When the reaction Si3H8* → SiH3SiH2* + SiH3* on Ni/Si-terminated NiSi(111) precovered with 1.9 Me-amd per nm² (1.54 nm² cell, Me-amd: N,N'-dimethylacetamidinate) is calculated with harmonic transition-state theory on r2SCAN+rVV10//rev-vdW-DF2 (remark: the same calculation in rev-vdW-DF2 missed its lab check on clean surfaces' barriers; the layer rearranges into a higher form than its reference, and a lower one may exist; the search may have missed a lower arrangement of the layer; the barrier may be far too high, as the top wasn't joined to the reactant; no saddle, as the path falls straight to the products), the log10 of the reverse rate constant in s⁻¹ at 300 °C, per site at unit coverages is -3.9 and the common logarithm of the reaction probability per surface collision from the gas phase at 300 °C, layer blocking not included is -6.8.
We ran r2SCAN+rVV10 on the band of the antisymmetric Si-C stretch of CH3 bonded to Si (mixed with the rock of CH3 bonded to Si; skeletal bend at Si bonded to two C, N and O; one mode per cell) at the reacting site before the step O-H* + O-SiMe2(NMe2)* → (O)2SiMe2* + HNMe2 (earlier: SiMe2(NMe2)2 binds at O-H and loses NMe2 as HNMe2) on a-InGaZnO$_4$ with 6.9 surface OH sites per nm² (1.2 nm² per periodic cell) (remark: not checked against measurements; one small patch, and a learned potential made the glass) and found that its infrared band strength per cell for out-of-plane polarisation is 51 km/mol.
We ran rev-vdW-DF2 on NH$_3$(ads) → NH$_2$(ads) + H(ads) on Ti$_5$Si$_3$(0001) with mixed Si/Ti termination (remark: this method missed its lab check; the program warned about an electronic state) and found that its forward activation barrier from the adsorbed reactant is 0.67 eV and its E$_a$,app (from the gas-phase reactant) is -0.59 eV.
We ran r2SCAN+rVV10 on the band of the bend of CH bonded to two C and Pt (the 7th highest in wavenumber of 7 such; 2 modes per cell) at the reacting site after the step Pt(MeCp)Me3 → Pt(MeCp)Me2* + Me* on Ru(0001) with a (2×2) O adlayer at quarter-monolayer coverage in hcp hollows (1.0 nm² per periodic cell) (remark: not checked against measurements; the product may have lower forms) and found that its infrared band strength per cell for out-of-plane polarisation is 8.1 km/mol.
When Si on Sb's site next to a vacancy of Sb in zinc-blende GaSb (F-43m) (charge +2, Cs symmetry, local vibrational mode: the 3rd highest of 3, mainly a stretch of Ga-Si) is calculated with r²SCAN, the harmonic vibrational frequency shift on substituting ³⁰Si for the defect's ²⁸Si is -8.0 cm-1.
We ran r2SCAN+rVV10 on the reaction Zr-O + NH3 → Zr-NH2 + H-O of one molecule with one Zr-O bond in amorphous phase of ZrSiO$_4$ (for a single typical 2.24 Å bond, target Zr 6-fold coordinated by O, leaving O attached to 1 Si and 2 Zr at 106° and 129° to the bond) (remark: a learned potential made the glass; other bonds change too) and found that its zero-point correction ΔE$_{ZPE}$ for the intact molecule adjacent to the bond before reaction (vs. isolated molecule and pristine glass) is 0.11 eV.
We ran HSE06 on r2SCAN geometries on an In atom (bonded to 6 O; 2.85 Å from the defect) at an O vacancy (charge +2; the missing O was bonded to 1 In and 2 Ga; nearest metals In at 2.3 Å, Ga at 2.3 Å, Ga at 2.4 Å, In at 2.9 Å and In at 3.4 Å) in amorphous In-Ga-Zn oxide (In:Ga:Zn = 3:2:1) (remark: such values missed their lab check, which had only other elements; a learned potential made the glass; includes a lasting rearrangement of the glass) and found that its ¹¹⁵In quadrupolar coupling constant C_Q is -221 MHz.
When a surface Hf atom (bonded to 5 O and F, and to Cl of the adsorbate; 3.2 Å below the adsorbate-free surface's top heavy atom) beside reacted HCl (split into Cl (on Hf) and H (on O)) on amorphous HfO$_2$ surface with F at an areal density of 6.7 atoms/nm² (surface coverage 0.84 nm⁻²) is calculated with r2SCAN ΔSCF on r2SCAN+rVV10 geometries (remark: its lab check passed, but had no case like this; one small patch, and a learned potential made the glass; the surface is metastable, as it has a lower form; its calibration, in a metal, may not carry over; other products may be lower; less sure for a transition metal in a compound), the Hf 4f7/2 core-level binding energy (CLBE, from the surface's pre-adsorption vacuum level, aligned to one measured peak) is 22.40 eV.
When the Ru_Mo–Cl_Mo defect pair in molybdenum (Im$\bar{3}$m) (108-site supercell, 3.06 Å apart on lattice sites 2.73 Å apart, no shared host neighbours) is calculated with r²SCAN (remark: this method missed its lab check on indium's pairs in Cu and Ag), the binding energy (positive for attraction) is 0.377 eV.
When vanadium at the gallium position in β-gallium oxide (C2/m) (octahedral Ga site, +2 charge state, free-carrier scattering neglected, directionally averaged) is calculated with PBEsol (partly with r2SCAN force constants) + T-matrix and Boltzmann transport (remark: the same calculation in r2SCAN missed its lab check on dopants that give free carriers; the defect's scattering is probably a little low; the change in the bonds probably reaches beyond the atoms calculated), the κ$_L$ at 300 K with 1 × 10¹⁷ defects/cm³ is 17.0 W/(m·K), the lattice thermal conductivity at 300 K for a defect concentration of 1 × 10¹⁸ cm⁻³ is 16.9 W/(m·K), the lattice heat conductivity for 1 × 10¹⁹ defects per cubic centimeter at 300 K is 16.5 W/(m·K), the lattice contribution to the thermal conductivity at 300 K with 1 × 10²⁰ defects per cm³ is 13.6 W/(m·K) and the lattice part of the thermal conductivity at 300 K with 1 × 10²¹ defects per cm³ is 7.46 W/(m·K).
When the reaction MoBr4* + SiCl3* → MoBr3* + SiBrCl3* on Si-terminated hexagonal MoSi2(10-11) is calculated with rev-vdW-DF2 (remark: the surface itself rearranges), the stretched Mo-Br bond length in the TS geometry (bond breaking) is 2.59 angstrom, the r(Br···Si) of the newly forming bond in the transition structure is 2.55 angstrom, the TS imaginary mode frequency with a frozen slab (absolute value) is 62 cm-1, the net QTAIM charge on the adsorbate in the transition state is -1.03 e and the ΔZPE‡ (forward) is -0.02 eV.
When a single Co adatom on a 2-ML pseudomorphic Ni film on Co(0001) is calculated with transition-state theory on r2SCAN+rVV10 with RPBE's prefactor (remark: not checked against measurements; the added element's arrangement is assumed; only a scale, as the barrier is under 3 kT), the single-path hopping rate in the most favourable direction at 25 °C is 1.4e+11 s⁻¹, the single-path hopping rate in the most favourable direction at 100 °C is 2.5e+11 s⁻¹, the single-path hopping rate in the most favourable direction at 250 °C is 4.8e+11 s⁻¹ and the single-path hopping rate in the most favourable direction at 400 °C is 6.9e+11 s⁻¹.
When an Ge atom occupying an Ru site in amorphous Ru$_{70}$Ta$_{30}$ (mean of the per-site values) is calculated with PBEsol on r2SCAN geometries (remark: not checked against measurements; a learned potential made the glass), the substitutional formation energy referenced to bulk Ge and bulk Ru is -0.58 eV.
When gaseous ZrCl3(OSiH3) (name: trichloro(siloxo)zirconium) is calculated with G0W0@ωB97X-D3(BJ)//ωB97X-D3(BJ) (remark: not checked against measurements), the binding energy of occupied level 1, counted from the highest, with levels of like energy grouped is 11.8 eV, the binding energy of occupied level 2, counted from the highest, with levels of like energy grouped is 11.9 eV, the binding energy of occupied level 3, counted from the highest, with levels of like energy grouped is 12.4 eV, the binding energy of occupied level 4, counted from the highest, with levels of like energy grouped is 12.8 eV, the binding energy of occupied level 5, counted from the highest, with levels of like energy grouped is 13.3 eV and the binding energy of occupied level 6, counted from the highest, with levels of like energy grouped is 14.5 eV.
We ran r2SCAN+rVV10 on an N atom (in C2H6N; bonded to 2 C, and to 2 Pt of the surface) of the adsorbed product of the step Hf(NMe2)4 → Hf(NMe2)3* + NMe2* on bare Pt(111) surface (surface coverage 0.94 nm⁻²) (remark: the program warned about the relaxation's electronic state; the product may have lower forms) and found that its bond distance R(N–C) is 1.47 angstrom, its closest N–Pt contact distance to the surface is 2.09 angstrom, its maximum bond length r$_{max}$(N–Pt_surf) is 2.12 angstrom and its height above the topmost non-hydrogen atom of the adsorbate-free surface is 1.8 angstrom.
When Ni(CH$_2$CHCH$_2$)(CH$_2$CHCH)(ads) → Ni(CH$_2$CHCH$_2$)(ads) + CH$_2$CHCH(ads) on NiAl(100) with Al termination is calculated with rev-vdW-DF2 (remark: this method puts whole depositions too far uphill), the reaction energy with each species adsorbed separately is -0.40 eV.
We ran r²SCAN on V-doped Ge (Fd-3m, 6.8×10²⁰ cm⁻³, 1.56 at.% substitutional V) (neutral dopants on a regular lattice, r2SCAN cell of the dopant-free crystal, SOC off, L valley used for the CBM) (remark: not checked against measurements) and found that its E$_{VBM}$ − E$_F$ of the pure host at equal hole concentration with a homogeneous compensating background charge is 0.327 eV.
We ran PBEsol on rescaled r2SCAN geometries on helium trapped by the nickel vacancy in Ni$_2$Al$_3$ (P$\bar{3}$m1) (He with 8 Al and 5 Ni neighbors) (remark: not checked against measurements; a site further from the vacancy may bind it more) and found that its E$_b$ of interstitial He to the vacancy (no ZPE, E$_b$ > 0 for attraction) is -0.01 eV and its E$_b$(He–vacancy) for interstitial He (positive = bound, incl. r²SCAN ZPE) is -0.01 eV.
When the reaction Ni(CH2CHCH2)(Cp)* → Ni(CH2CHCH2)* + (Cp)* on Si-terminated NiSi2(111) precovered with 5.2 CH3 per nm² (1.15 nm² cell) is calculated with rev-vdW-DF2 (remark: DFT didn't follow the whole path), the stretched Ni-C bond length in the TS geometry (bond breaking) is 2.08 angstrom, the TS imaginary mode frequency with a frozen slab (absolute value) is 65 cm-1, the net QTAIM charge on the adsorbate in the transition state is -0.75 e and the ΔZPE‡ (forward) is -0.07 eV.
We ran HSE06 on r2SCAN+rVV10 geometries on aluminum- and gadolinium-doped Pca2_1 Hf$_{0.5}$Zr$_{0.5}$O$_2$ with the two dopants on 3.12% and 3.12% of the cation sites respectively and 1.56% of the O sites vacant for charge compensation (cell and ions relaxed to zero stress, single Hf$_{15}$Zr$_{15}$AlGdO$_{63}$ SQS cell) (remark: not checked against measurements; 4f levels left out) and found that its calculated electronic band gap (counting any defect levels) is 5.29 eV.
When Zn on Y's site in cubic Y2O3 (Ia-3) (on the Y site with 6 O neighbours at a mean 2.28 Å, net spin 1 μB at charge 0 and 0 μB at charge -1) is calculated with r²SCAN (remark: the same atoms are lower as another defect; this method missed its lab check), the (0/-) defect level above the top of the valence band is 0.44 eV and the (0/-) defect level below the bottom of the conduction band is 4.23 eV.
When breakdown of Ir(CH$_2$CHCH$_2$)$_3$* into Ir(CH$_2$CHCH$_2$)$_2$* and CH$_2$CHCH$_2$* on an Ir(111) surface carrying a preadsorbed O layer of 5.0 atoms per nm² (slab cell with a surface area of 1.61 nm²) is calculated with RPBE//rev-vdW-DF2 (remark: DFT didn't follow the whole path; the reactant is unbound in this method, so this means little), the forward activation barrier from the adsorbed reactant is 0.39 eV.
We ran DD-PBE0 on HSE06 geometries on the $\mathrm{Si_{Al}}$–$\mathrm{Hf_{Al}}$ complex in corundum (alumina) (charge +1, spin 1/2, about C3 symmetry, nucleus: Al with 6 O at 1.83 to 2.05 Å, 3.37 Å from the atom with the most spin, mean of 3 alike) (remark: this charge is never the stable one; the isotropic part lacks core polarization) and found that its ²⁷Al Fermi contact coupling A$_{iso}$ is 3.55 MHz and its ²⁷Al anisotropic hyperfine constant b (A∥ = a + 2b) is 0.50 MHz.
When gaseous Cr(tmeda)(BH4)2 (from the crystal, s.g. C2/c, 2 f.u./primitive cell) is calculated with r2SCAN on an unrelaxed geometry taken from a crystal, the relative energy of the S = 1 state with respect to the S = 2 state is 100 kJ/mol and the relative energy of the S = 0 state with respect to the S = 2 state is 272 kJ/mol.